First-principles data

r2SCAN + harmonic transition-state theory predicts that chlorine diffusing interstitially in TaSi$_2$ (tantalum disilicide) in P6$_2$22 (slowest axis ∥ [001]) (remark: not checked against measurements; one saddle of the network is mostly a move of host atoms, with an assumed prefactor; most of the impurity would be trapped at vacancies, so a measured diffusivity would be lower) has a log₁₀[D(100 °C)/(m² s⁻¹)] of -18.9, a log₁₀[D(400 °C)/(m² s⁻¹)] of -13.7, a log₁₀[D(800 °C)/(m² s⁻¹)] of -11.3, an effective activation energy of diffusivity, −k$_B$ d(ln D)/d(1/T), at 400 °C of 0.85 eV and a log₁₀ of the diffusivity prefactor in m²/s at 400 °C of -7.3.

rev-vdW-DF2 gives the band of the C-C stretch of CH bonded to two C and Hf (the lower in wavenumber of 2 such; one mode per cell) at the reacting site before the step O-H* + O-Hf(C5H5)(NMe2)2* → (O)2Hf(C5H5)(NMe2)* + HNMe2 (earlier: HfCp(NMe2)3 binds at O-H and loses NMe2 as HNMe2) on amorphous SiO$_2$ surface model (OH coverage = 4.1 nm⁻²) (1.5 nm² per periodic cell) (remark: such values missed their lab check in r2SCAN+rVV10; one small patch, and a learned potential made the glass) an ω$_{harm}$ of 1124 cm-1.

ωB97X-D3(BJ) predicts that gaseous Cr(CO)5(NCMe) (name: (acetonitrile)pentacarbonylchromium) has a largest C–Cr–N bond angle of 180 °.

r2SCAN+rVV10 predicts that a C atom (in a molecule with no bond to the surface; bonded to 2 H and 2 C) of intact adsorbed Si(nPr)Cl3 on adsorbate-free Cu (111) facet (adsorbed at an areal density of 1.14/nm²) (remark: at best metastable, as a reacted form is lower) has a bond distance R(C–H) of 1.10 Å, a minimum bond distance r$_{min}$(C–C) of 1.52 Å, a maximum C–C bond length of 1.53 Å and a z coordinate relative to the highest non-hydrogen atom of the slab without adsorbate of 3.6 Å.

r²SCAN gives an O atom (bonded to 2 Ga and 1 Zn at 1.85 to 2.04 Å) in a-InGaZnO$_4$ (cooling rate 3 K/ps) (pristine, quenched model 6) (remark: such values missed their lab check; a learned potential made the glass) an oxygen-17 quadrupolar coupling C_Q of 4.60 MHz and an asymmetry parameter of the nuclear quadrupole interaction of 0.10.

CCSD(T)//ωB97X-D3(BJ) predicts that the gas-phase dissociative electron attachment e⁻ + NbF4(NHMe) → NbF3(NHMe) + F⁻ (remark: not checked against measurements) has a thermochemical threshold at 0 K of 2.11 eV.

r²SCAN predicts that TiO2 in P42/mnm (rutile-type structure, in shear on (001) along [010], other stresses relaxed) (remark: not checked against measurements; in r2SCAN an instability sets in before the peak) has an engineering shear strain γ$_m$ corresponding to the stress maximum of 31.5 %.

GGA-PBEsol predicts that a single adatom of W on Mo(110) with one quarter of its top-layer sites taken by Pb (remark: the same calculation in r2SCAN+rVV10 missed its lab check on metal adatoms; the adatom is metastable, as it's lower once it enters or rearranges the surface; the added element's arrangement is assumed) has an adatom binding energy relative to the free atom (negative = bound) of -6.470 eV.

LAK on r2SCAN geometries gives heavily zinc-doped InAlP$_2$ (P-4m2) with 12.5% indium-site substitution (1.4×10²¹ cm⁻³) (ordered alloy, neutral dopants in a periodic supercell, undoped r2SCAN lattice parameters, without SOC) (remark: not checked against measurements) a distance of E$_F$ below the VB edge of 0.261 eV and an E$_{CBM}$ − E$_F$ of 2.579 eV.

r²SCAN gives a Ga atom (bonded to 4 O; 2.54 Å from the defect) at an O vacancy holding two H (charge +2; as one H on metal and a hydroxyl; the missing O was bonded to 3 Ga; nearest metals Ga at 1.5 Å, Zn at 2.9 Å, Ga at 3.0 Å, Ga at 3.0 Å and Ga at 3.0 Å) in amorphous oxide with a metal composition of In:Ga:Zn = 1:4:1 (remark: such values missed their lab check; a learned potential made the glass; includes a lasting rearrangement of the glass) a gallium-71 quadrupolar coupling C_Q of 33.0 MHz and an asymmetry parameter of the nuclear quadrupole interaction of 0.79.

LDA gives the tetragonal (P42/nmc) phase of Hf$_{0.75}$Zr$_{0.25}$O$_2$ doped with Ca on 3.12% of cation sites, with 1.56% of the O sites vacant for charge compensation (fully relaxed, single Hf$_{23}$Zr$_8$CaO$_{63}$ SQS) (remark: not checked against measurements) an average high-frequency dielectric constant ε$_∞$ of 5.25.

HSE06-D3(BJ) on r2SCAN+rVV10 geometries predicts that one H atom on free-standing monolayer h-BN with a single B vacancy (remark: r2SCAN+rVV10 missed the one such barrier measured; the top is no saddle, but the path's highest minimum; partly strain, at r2SCAN+rVV10's lattice constant) has a transition-state energy E$_{TS}$ for penetration (isolated-atom reference) of -5.15 eV, an energy relative to ½ H$_2$ at the transition state for passing through of -2.89 eV and a penetration TS energy referenced to an adatom on the defect-free sheet of -5.12 eV.

r²SCAN predicts that NiAl (nickel monoaluminide) in Pm$\bar{3}$m (relaxed [100] tensile loading at a fixed hydrostatic pressure of −2 GPa, stress and strain measured from equilibrium at that pressure) (remark: past the first instability in r2SCAN) has a lateral strain in the [010] direction at 40% elongation of -10.5 %, a lateral strain in the [010] direction at 42.5% elongation of -10.7 %, a lateral strain in the [010] direction at 45% elongation of -10.8 %, a lateral strain in the [010] direction at 47.5% elongation of -10.9 %, a lateral strain in the [010] direction at 50% elongation of -11.0 % and a lateral strain in the [010] direction at 52.5% elongation of -11.1 %.

HSE predicts that interstitial O in amorphous Ga-Zn oxide (Ga:Zn = 5:1) (at a site where it rests at charge 0 as a peroxide ion, with O bonded to Ga at 1.94 Å, Ga at 2.03 Å, and O bonded to Ga at 1.91 Å, Ga at 2.08 Å) (remark: a learned potential made the glass; not checked against measurements, and a related check on crystals missed; a single hole may be bound too weakly; one site in one model; a lower form of another sort isn't counted) has a (-1/-2) charge transition level above the VBM of 0.92 eV.

TASK predicts that near-interface Ga_Hf in an a-HfO$_2$/a-In$_3$GaZn$_2$O$_8$ stack (within a-HfO$_2$, 1.9 Å beyond interface 1, first shell of 8 O) (remark: one site in one model; shallow levels aren't counted; includes a wider rearrangement of the stack) has a stable defect charge at E$_F$ − E$_V$ = 0, with E$_V$ that of a-In$_3$GaZn$_2$O$_8$ of 1 e and a stable charge state with the Fermi level at the conduction band minimum of a-In$_3$GaZn$_2$O$_8$ of -1 e.

r2SCAN-D4/SMD//B3LYP-D4 with no outer waters predicts that the aqueous conversion of [Y(C4H3O6)(H2O)6] (capped square antiprismatic, singlet, ligand bound by 1 alcohol O and 2 carboxyl O, protonated at alcohol O) to [Y(C4H3O6)(H2O)4] (capped trigonal prismatic, singlet, ligand bound by 1 alcohol O and 2 carboxyl O, protonated at alcohol O) (balanced by liquid water; ligand, in any protonation state: L-tartrate) (remark: not checked against measurements) has a ΔG⦵ at 25 °C of -6.7 kJ/mol.

r2SCAN+rVV10//rev-vdW-DF2 predicts that dissociation of adsorbed SiH$_2$OC(CH$_3$)(CHC(CH$_3$)(O)) into acac* and SiH$_2$* on Pt(111) (acac: acetylacetonate) (remark: the same calculation in rev-vdW-DF2 missed its lab check) has a forward activation barrier from the adsorbed reactant of 0.87 eV.

r2SCAN+rVV10 predicts that an SnS-type monolayer of SnSiSSe (Si and S above, Sn and Se below) (uniform polarization reversal at fixed lattice, s is the path length over all atoms) (remark: not checked against measurements) has a polar metal displacement u$_{armchair}$ at s = 2.35 Å of -0.46 Å, a polar metal displacement u$_{armchair}$ at s = 2.68 Å of -0.60 Å and a polar metal displacement u$_{armchair}$ at s = 3.03 Å of -0.75 Å.

LAK on r2SCAN geometries predicts that a Zn atom (bonded to 4 O; 2.71 Å from the defect) at interstitial H (charge -1; as H on metal; nearest metals Zn at 1.7 Å, Zn at 1.8 Å, Zn at 2.2 Å, Zn at 2.7 Å and Zn at 2.7 Å) in amorphous ternary oxide containing indium and zinc in a mole ratio of 1 to 5 (remark: such values missed their lab check; a learned potential made the glass; usually not the lowest form at this charge) has a QCC C_Q for Zn-67 of 21.8 MHz.

r2SCAN+rVV10 + transition-state theory with a kT/h prefactor gives a dangling bond on an As atom back-bonded to two Ga atoms close to the As-terminated GaAs(001)/Al$_2$O$_3$ interface (0.7 Å into the GaAs from interface 1, the upper As-terminated (001) face of GaAs against Al2O3, total charge 0, reaction: As-H + H′2 → As-H′ + HH′) (remark: one path at one site in one model; an end point may not be fully relaxed; more than one step, with one saddle converged; not checked against measurements) a log₁₀ of the forward reaction rate (s⁻¹) including zero-point energy at 125 °C of 1.7 and a log₁₀ of the forward reaction rate (s⁻¹) including zero-point energy at 400 °C of 6.5.

PBEsol (partly with r2SCAN force constants) + T-matrix and Boltzmann transport gives Li on C's site in 3C-SiC in F-43m (charge +1, 2 unpaired electrons, Li relaxed off the site, like an interstitial beside a vacancy, no free-carrier scattering, 1e20 defects/cm³) (remark: the same calculation in r2SCAN missed its lab check on dopants that give free carriers; the defect's scattering is probably a little low; leaves out scattering by the defect's spin or reorientation; from a small supercell, whose images affect the defect strongly; rough, as an atom is too loosely held to be harmonic; sensitive to a small gap between the defect's levels) a mode-averaged phonon-defect scattering rate at 2 THz with only the interatomic force constants (IFCs) perturbed of 28 ns⁻¹, a mode-averaged phonon-defect scattering rate at 3 THz with only the interatomic force constants (IFCs) perturbed of 67 ns⁻¹, a mode-averaged phonon-defect scattering rate at 4 THz with only the interatomic force constants (IFCs) perturbed of 280 ns⁻¹, a mode-averaged phonon-defect scattering rate at 6 THz with only the interatomic force constants (IFCs) perturbed of 170 ns⁻¹, a mode-averaged phonon-defect scattering rate at 8 THz with only the interatomic force constants (IFCs) perturbed of 150 ns⁻¹ and a mode-averaged phonon-defect scattering rate at 12 THz with only the interatomic force constants (IFCs) perturbed of 170 ns⁻¹.

r2SCAN+rVV10 predicts that one NO molecule in As$_2$Se$_3$ in the amorphous state (saddle point at a single cell's diffusion bottleneck, whose center is 1.83 Å from the closest atom of the guest-free glass, closest contact d(N–Se) = 2.56 Å) (remark: a learned potential made the glass; the search can miss sites where the gas takes an electron or reacts; a lower path may be missing) has a q$_{Bader}$(molecule) of -0.25 e, a retained fraction of the free molecule's spin moment, m/m$_{free}$ of 0.91, a bond distance within the molecule of 1.185 Å, a largest single-atom displacement of the glass network of 1.18 Å and a glass deformation energy E$_{def}$ of 0.67 eV.

r²SCAN predicts that the N$_\text{O}$-H$_\text{i}$ associate in HfSiO$_4$ (hafnium silicate) in I4$_1$/amd (q = +2) (remark: such values missed their lab check) has a defect-induced change in the 1s binding energy of one oxygen atom 1.7 Å from the center of the defect (initial-state model, relative to the perfect crystal) of 3.68 eV, a defect-induced change in the 2p binding energy of one silicon atom 2.0 Å from the center of the defect (initial-state model, relative to the perfect crystal) of 0.97 eV, an initial-state O 1s BE shift vs. pristine bulk (one atom at 2.3 Å from the defect center, lower-valued of 2 distinct environments there) of 0.62 eV, an initial-state ΔE$_B$(O 1s) w.r.t. perfect crystal (one atom at r = 2.3 Å from defect center, higher-valued of 2 site types at this r) of 0.72 eV, a defect-induced change in the 1s binding energy of one oxygen atom 2.5 Å from the center of the defect (initial-state model, relative to the perfect crystal) of 0.70 eV and a defect-induced change in the 1s binding energy of one oxygen atom 2.6 Å from the center of the defect (initial-state model, relative to the perfect crystal) of 0.65 eV.

HSE06 (partly with r2SCAN force constants) + T-matrix and Boltzmann transport predicts that the Ta$_\text{i}$ defect in Si (silicon) (defect charge +2, spin moment 3 μ$_B$, concentration 1·10²⁰ cm⁻³, RTA solution at T = 300 K, neglecting scattering by free electrons and holes) (remark: the same calculation in r2SCAN missed its lab check on dopants that give free carriers; leaves out scattering by the defect's spin or reorientation) has an upper cutoff frequency for 50% of the cumulative phonon thermal conductivity of 1.2 THz and a mean free path below which phonons carry 50% of the heat of 830 nm.